Q: What does r2SCAN meta-GGA give for AsNaO6U in P-1?
A: The modulus of the arsenic nuclear quadrupole coupling e²Qq/h is 17.0 MHz and the highest NQR transition frequency for As is 9.52 MHz.